{"formula": "SiMe4 adsorbed on fluorinated α-Al2O3(0001), with 15.3 bridging F per nm²", "case": "not dissociated, surface concentration 0.73E14 cm-2", "xc": "HSE06-D3//r2SCAN+rVV10", "remark": "not checked against measurements", "adsorption energy E_ads (negative = exothermic) [eV]": -0.39}
{"formula": "EtSH adsorbed on α-cristobalite SiO2(101) with 4.9 single silanols per nm²", "case": "coverage 0.61 per nm², intact", "xc": "RPBE-D3//r2SCAN+rVV10", "remark": "the same calculation in r2SCAN+rVV10 missed its lab check", "adsorption energy E_ads (negative = exothermic) [eV]": -0.58}
{"formula": "1,3-dimethylimidazol-2-ylidene adsorbed on Si(100)-(2×1), with one OH and one H on each dimer, and every OH on the same side of the row", "case": "not dissociated, surface concentration 0.85E14 cm-2", "xc": "RPBE-D3//r2SCAN+rVV10", "remark": "not checked against measurements; at best metastable, as a reacted form is lower in r2SCAN+rVV10", "adsorption energy E_ads (negative = exothermic) [eV]": -0.96}
{"formula": "SO2 adsorbed on hydroxylated monoclinic HfO2(-111), with 2.3 terminal OH and 2.3 bridging OH per nm²", "case": "coverage 0.76 per nm², intact", "xc": "RPBE-D3//r2SCAN+rVV10", "remark": "not checked against measurements", "adsorption energy E_ads (negative = exothermic) [eV]": -0.87}